(Pb, Ta) co-doped anatase TiO₂ (1 Pb_Ti + 2 Ta_Ti in 8 f.u.), relaxed to zero stress, lowest-energy configuration sampled, SG P2, axes as in ideal anatase, a ≤ b | r2SCAN+rVV10 (remark: not checked against measurements; functionals disagree on how polar it is; includes local shifts around the defects) | mean polar displacement of Ti along a 0.006 Å | mean polar displacement of Ti along b 0.006 Å | mean polar displacement of Ti along c 0.000 Å | ionic polarization from formal charges 3.4 μC/cm²
monoclinic HfO₂, Si_{Hf} center, lowest-energy configuration for each charge state | r²SCAN (remark: not checked against measurements) | relaxation volume (charge 0) 0.7 Å³ | slope of the formation energy with tensile biaxial strain in the (001) plane (charge 0) 91 meV/% | slope of the formation energy with tensile strain under uniaxial stress along [100] (charge 0) -40 meV/%
SiH3SiH2 adsorbed on Si-terminated C49-TiSi2(021) (axes a < c < b) | r2SCAN+rVV10//rev-vdW-DF2 (remark: the same calculation in rev-vdW-DF2 missed its lab check) | formation energy (against SiH4(g) and H2(g)) -1.09 eV
anatase cell of 16 TiO₂ units in which yttrium replaces 1 of the titanium atoms and fluorine replaces 1 of the oxygen atoms, lowest-energy configuration found, zero stress, space group Pm, axes of the ideal anatase cell with a ≤ b | LDA (remark: not checked against measurements; its symmetry isn't settled) | lattice constant a 3.746 Å | lattice constant b 3.767 Å | lattice constant c 9.696 Å | volume per formula unit 34.20 Å³ | largest deviation of a cell angle from 90° 0.1 degrees
(100)-oriented 180° domain boundary in polar orthorhombic Zr₀.₇₅Hf₀.₂₅O₂, space group Pca2_1, with the tetragonal pattern reversed and the polar layers in register, cations ordered with one Hf in each 12-atom cell | LDA on r2SCAN+rVV10 geometries (remark: not checked against measurements) | wall energy 229.1 mJ/m² | barrier for the whole wall to move one step (with oxygen crossing the cation plane) 60.1 mJ/m²
the gas-phase dissociative electron attachment e⁻ + AlMe2(NH3) → AlMe(NH3) + CH3⁻ | ωB97M-V//ωB97X-D3(BJ) (remark: not checked against measurements) | thermochemical threshold energy at 0 K 2.12 eV
gaseous bis(diethylamino)silane (SiH2(NEt2)2), Si atom (bonded to 2 H and 2 N), isolated, in vacuum | RPBE ΔSCF on r2SCAN+rVV10 geometries | core-level Si 2p3/2 binding energy (from the vacuum level, calibrated to one measured line) 106.02 eV | core-level Si 2p3/2 binding-energy shift (relative to Si bonded to 4 H in gaseous SiH4) -1.08 eV
Co_2 on clean distorted-cubic TaN(100), most stable structure located, not reacted with the substrate | GGA-PBEsol (remark: the same calculation in r2SCAN+rVV10 missed its lab check; a soft, vacancy-free slab, unlike the real crystal) | binding energy per atom against isolated adatoms (positive if bound) 0.41 eV | energy to detach one atom as an isolated adatom 0.82 eV | energy per atom relative to the bulk metal 1.51 eV | binding energy per atom against free atoms (positive if bound) 4.31 eV
zinc blende AlN with Gd on 41.7% of the cation sites, stress-free, one quasi-random Al28Gd20N48 cell | GGA-PBEsol (remark: not checked against measurements) | lattice constant a 4.738 Å
near-interface C dangling bond backed by three Si, Al₂O₃ on 4H-SiC(0001), 1.0 Å into the 4H-SiC from interface 2, the C face, (000-1), of 4H-SiC against Al2O3, total charge 0, reaction: among the atoms of C• + H2, a step that breaks C-H and Al-H and forms C-H, Al-H and Al-H | r²SCAN (remark: one path at one site in one model; an end point may not be fully relaxed; the path dips below its start; the same calculation in HSE06 missed its lab check) | energy of the initial state relative to the neutral dangling bond alone and H2 in the gas 1.41 eV
O-deficient monoclinic ZrO₂ (P21/c) with 3.12% of O sites vacant and uncompensated, lattice-matched to the (001) plane of the polar phase at +2% biaxial strain, in its own lowest-energy orientation, Zr₃₂O₆₂ supercell | LDA (remark: not checked against measurements) | shortest edge of the pseudocubic cell 5.103 Å | middle edge of the pseudocubic cell 5.118 Å | longest edge of the pseudocubic cell 5.316 Å
amorphous indium gallium oxide (1:5 In:Ga) with one O replaced by N, at an O site with original bond lengths of 1.85 and 1.86 Å (Ga–O) and 2.18 Å (In–O), EF at the CBM, relative to ½N₂ and ½O₂ | HISS (remark: a learned potential made the glass; not checked against measurements, and a related check on crystals missed; one site in one model) | formation energy (charge +1) 5.82 eV | formation energy (charge -1) 3.87 eV
gas-phase bond fission of NbBr₅ yielding NbBr₄ + Br | B2GP-PLYP-D3(BJ)//ωB97X-D3(BJ) (remark: not checked against measurements) | bond dissociation energy at 0 K 2.39 eV
adsorbed CH₃O on the Si-terminated (112) surface of tetragonal MoSi₂, lateral cell area: 1.24 nm² | RPBE//rev-vdW-DF2 (remark: not checked against measurements) | mean formation energy per adsorbate (0.8 per nm², against CH4(g), H2O(g) and H2(g)) 0.21 eV | mean formation energy per adsorbate (2.4 per nm², against CH4(g), H2O(g) and H2(g)) 0.28 eV | mean formation energy per adsorbate (4.8 per nm², against CH4(g), H2O(g) and H2(g)) 0.33 eV
gas-phase electron-impact dissociative ionization WCl₆ + e⁻ → Cl⁺ + WCl₅ + 2e⁻ | CCSD(T)//ωB97X-D3(BJ) (remark: not checked against measurements; some of this molecule's thresholds have a large triples correction) | thermochemical threshold energy at 0 K 14.97 eV
reaction Mo((CH3)3CN)2(N(CH3)2)2* → Mo(CH3C(CH2)(CH3)N)((CH3)3CN)(N(CH3)2)2* + H* on Mo(110) precovered with 4.6 NH per nm², lateral cell area: 1.75 nm² | harmonic transition-state theory on r2SCAN+rVV10//rev-vdW-DF2 (remark: the same calculation in rev-vdW-DF2 missed its lab check on clean surfaces' barriers; may be too fast, as any rise to the separated fragments isn't counted) | log10 of the forward rate constant in s⁻¹ (200 °C) 5.5 | log10 of the forward rate constant in s⁻¹ (300 °C) 6.8 | log10 of the forward rate constant in s⁻¹ (400 °C) 7.7 | log10 of the reaction probability per collision from the gas (300 °C, if the layer doesn't block it) 0.0
fluorinated anatase TiO₂(101) surface bearing 10.3 F per nm², ligand transfer F* + Si(CH3)4 → CH3* + SiF(CH3)3, which hands CH3 to a top Ti atom (originally bonded to 4 O and 2 F), A = 1.16 nm² per surface cell | r2SCAN+rVV10 | zero-point correction to the activation barrier (from the adsorbed state) -0.01 eV | zero-point correction to the transition-state energy (relative to the separated reactants) -0.01 eV | zero-point correction to the adsorption energy before reaction 0 eV | zero-point correction to the reaction energy (from the separated reactants to the separated products) -0.04 eV
In-Ga-Zn oxide (amorphous, 2:2:1 metal atomic ratio), In atom (bonded to 6 O; 2.67 Å from the defect) at interstitial H (charge -1; as a hydroxyl; nearest metals Ga at 2.3 Å, In at 2.6 Å, In at 2.7 Å, Ga at 2.7 Å and In at 2.9 Å) | r²SCAN (remark: not checked against measurements; a learned potential made the glass; the structure isn't a minimum in HSE06; metals trap two of the electrons, and in HSE06 such forms are almost never as stable as charge +1; without the cell's charged background, about 0.2 eV higher per unit of positive charge; with the core hole its sign may differ) | initial-state In 1s binding-energy shift (relative to its element's mean in the defect-free film) 0.20 eV | initial-state In 1s binding-energy shift (relative to the same atom without the defect) -0.03 eV
In-Ga-Zn oxide (amorphous, 1:1:2 metal atomic ratio), O atom (neighbours Ga at 1.89 Å (which has 4 O), Zn at 1.98 Å (4 O), In at 2.03 Å (4 O)), quenched, defect-free, sample ID 4 | r²SCAN (remark: not checked against measurements; a learned potential made the glass) | initial-state O 1s binding-energy shift (relative to its element's mean in the defect-free film) 0.36 eV
amorphous Ga-Zn oxide (Ga:Zn = 1:2), O atom (neighbours Ga at 1.85 Å (which has 4 O), Zn at 1.98 Å (4 O), Zn at 2.00 Å (4 O), Zn at 2.31 Å (4 O); 3.37 Å from the defect) at an O vacancy holding one H (charge +1; as H on metal; the missing O was bonded to 2 Ga and 1 Zn; nearest metals Ga at 1.8 Å, Zn at 1.9 Å, Zn at 2.5 Å, Ga at 3.2 Å and Zn at 3.6 Å) | HSE06 ΔSCF on r2SCAN geometries (remark: not checked against measurements; a learned potential made the glass; includes a lasting rearrangement of the glass; without the cell's charged background, about 0.2 eV higher per unit of positive charge) | core-level O 1s binding-energy shift (relative to its element's mean in the defect-free film) 0.53 eV
gaseous Al(CF3)Cl2⁺, doublet, cation of: dichloro(trifluoromethyl)aluminium | ωB97X-D3(BJ) | Al-C distance 2.582 Å | Al-Cl distance (center to ligand) 2.010 Å | smallest C-Al-Cl angle 101 degrees | largest C-Al-Cl angle 102 degrees | Cl-Al-Cl angle 157 degrees
CuAu-ordered AlAs₂Ga, P_{Al} center, chemically ordered alloy | r2SCAN with HSE06 band edges | zero phonon line (electron capture at charge +2) 1.09 eV | relaxation energy (electron capture at charge +2) 0.22 eV | mean phonon energy (electron capture at charge +2) 26 meV | lower bound on the Huang Rhys factor (electron capture at charge +2) 8.6 | classical barrier to nonradiative capture (electron capture at charge +2) 0.87 eV | emission width at 300 K (electron capture at charge +2) 0.26 eV
bare TiN(100), reaction CH3S* → CH3* + S* at a full inhibitor layer of methanethiol (bound by MeSH → CH3S* + ½ H2; 6.2 per nm²), 1.78 nm² cell | r2SCAN+rVV10 | S-C distance at the transition state (a bond that the reaction breaks) 2.32 Å | lower bound on the transition state's imaginary frequency 464 cm-1 | zero-point correction to the activation barrier -0.09 eV
Ga solute at the Σ5(310)[001] STGB in fcc Cu, solute coverage of one atom per 0.81 nm² | GGA-PBEsol (remark: only its sign in r2SCAN was checked against measurements) | Rice-Wang change in the work of separation per solute atom (negative if embrittling) (solute at its most stable site on either fracture surface) -0.28 eV
the gas-phase abstraction IrH(CO)4 + CH3 → Ir(CO)4 + CH4 | ωB97M-V//ωB97X-D3(BJ) (remark: this method missed its lab check on activation energies; strong spin-orbit coupling is left out) | activation enthalpy at 298 K (from separated reactants, doublet path) 6.2 kJ/mol
amorphous Ga₂O₃, O atom (neighbours Ga at 1.84 Å (which has 4 O), Ga at 1.90 Å (4 O), Ga at 2.01 Å (5 O); 3.74 Å from the defect) at interstitial H (charge -1; as H on metal; nearest metals Ga at 1.5 Å, Ga at 1.9 Å, Ga at 2.9 Å, Ga at 3.2 Å and Ga at 3.3 Å) | r2SCAN ΔSCF (remark: not checked against measurements; a learned potential made the glass; usually not the lowest form at this charge; without the cell's charged background, about 0.2 eV higher per unit of positive charge) | core-level O 1s binding-energy shift (relative to its element's mean in the defect-free film) -0.01 eV
NiSi in Pnma, free-standing 0.77 nm thick (100) film, 12 atomic layers, both faces Si-terminated and cut 0.87 Å above the next Ni layer, with 5.4 N atoms/nm² adsorbed in an ordered layer on the top face, 300 K, current along [001] | r²SCAN (remark: not checked against measurements; partly reconstructed from the ideal cut) | ballistic conductance per width 2.31 G₀/nm | ballistic conductance per cross-sectional area 0.233 ×10¹⁵ S/m² | ratio to the bulk's ballistic conductance per area 0.463 | ratio to the bulk's conductivity (at the same constant relaxation time) 0.228 | ratio to the clean film's ballistic conductance (along the same crystal direction) 0.582
solid Ge3NH9 (SMILES [GeH3][N]([GeH3])[GeH3]), hypothetical molecular crystal isostructural with its silicon counterpart, space group P-1, 2 formula units per primitive cell | r2SCAN-D4//rev-vdW-DF2 (remark: the same calculation in rev-vdW-DF2 missed its lab check on differences between like compounds) | static sublimation energy (no vibrations) 52.2 kJ/mol | sublimation enthalpy at 298 K 46.8 kJ/mol | D4 dispersion part of the static sublimation energy 32.6 kJ/mol
gaseous Mo(NMe2)⁺, quintet, cation of: (dimethylamido)molybdenum | ωB97X-D3(BJ) | Mo-N distance 1.866 Å
In-Ga-Zn oxide (amorphous, 10:1:1 metal atomic ratio), In atom (bonded to 5 O at 2.10 to 2.26 Å), quenched, defect-free, sample ID 3 | r²SCAN (remark: such values missed their lab check, which had only other elements; a learned potential made the glass) | quadrupole coupling C_Q of ¹¹⁵In -97 MHz | field-gradient asymmetry η 0.51
β-ZrF₄(100) plus one ZrF₄ formula unit, reaction Zr* + 4 F* + 3 Al(CH3)3(g) → ZrF(CH3)3(g) + 3 AlF(CH3)2(g) at the added Zr atom (originally bonded to 6 F), A = 1.54 nm² per surface cell | HSE06-D3(BJ)//r2SCAN+rVV10 (remark: r2SCAN+rVV10 missed its lab check on which materials etch) | overall reaction energy per atom removed 2.58 eV
short-circuited ZrB₂/wz-GaN/ZrB₂ heterostructure (B-terminated electrodes, all layers (0001)-oriented), 8 cation planes thick, AlB2-type ZrB2 strained to fit the film, abrupt single-domain model, at the interface that the polarization points away from | r2SCAN+rVV10 (remark: not checked against measurements) | distance from the film's outermost cations to the electrode's first plane 2.46 Å | buckling of the electrode's first plane 0.44 Å | Bader charge of the nearer half of the electrode 6.02 e/nm² | mean Bader charge of the film's outermost N -1.73 e | greatest height of the film's N beyond its outermost cations 0.65 Å